Computed values

* InGaAsSb (R3m, no. 160), Sn-for-Ga substitution, on 1 of 7 sublattice sites: PBE (remark: doubtful: it includes the strain energy of another functional's geometry) substitutional energy 0.44 eV
* Ba5Al5Pb (P-6m2), Sr substituting for Ba (5-fold site), 1 in 15: r2SCAN substitutional energy -0.04 eV
* In3NPAs (P3m1), C substituting for N, 1 in 4: MACE-MPA-0 (machine-learned potential) substitutional energy 1.48 eV
* Ba2TiNbO6 (P4/mmm), La substituting for Ba, 1 in 6: PET-OMat-S (machine-learned potential) substitutional energy -0.54 eV